We ran DFT (PBE) on C substituting for N (next to 1 Nb and 3 Ti) in NbTiN2 [P3m1] (12.5% C) and found that its mean density of states in a window of roughly ±0.4 eV centred on EF is 0.641 states/eV per atom. We ran AM05 on gold at the nickel position in hexagonal MnNiGe [P63/mmc, hexagonal] (Au doping level: 25%) and found that its mean density of states in a window of roughly ±0.4 eV centred on EF is 0.644 states/eV per atom, its electron spin polarization in an energy window around EF is -17.18 %, its total spin magnetic moment of the cell is 12.4 μB and its maximum spin magnetic moment on a single atom is 3.527 μB. We ran PW91 on chlorine at the boron position (site 3 of 3) in hP12-tungsten diboride [P63/mmc, hexagonal] (Cl doping level: 4.17%) and found that its mean density of states in a window of roughly ±0.4 eV centred on EF is 0.321 states/eV per atom. We ran DFT (PBEsol) on a neutral zirconium vacancy defect in tetragonal ZrCuSi2 [P4/nmm, tetragonal] (supercell of 32 atoms) and found that its mean density of states in a window of roughly ±0.4 eV centred on EF is 0.390 states/eV per atom.